DFT results

1. TlFe(CO3)2 in R-3: r2SCAN+U ΔE$_{f}$ -1.51 eV atom⁻¹
2. SrIr$_{4}$Si$_{2}$ in P4$_{2}$/mnm: DFT-r2SCAN minimum iridium–silicon bond distance d$_{min}$ 2.49 Å, minimum strontium–silicon bond distance d$_{min}$ 2.97 Å